Calculated properties

1. AlRb2F6 in #164, at 15 GPa: LDA cell volume per atom 11.4 Å³ per atom
2. InNi3Mg4 in #123: r2SCAN cell volume per atom 15.6 Å³ per atom